DFT results

According to DFT-PBEsol, the As–vacancy pair moving on the Si sublattice in 4H-SiC (path: the lowest for long-range travel, charge +1) (remark: a change of spin could lower the barrier; a rival form or path lies close; not checked against measurements) has a lowest principal value of the saddle's elastic dipole less the ground state's orientation average (positive if it expands the crystal) of -6.5 eV, a middle principal value of the saddle's elastic dipole less the ground state's orientation average (positive if it expands the crystal) of 20.8 eV and a highest principal value of the saddle's elastic dipole less the ground state's orientation average (positive if it expands the crystal) of 24.8 eV.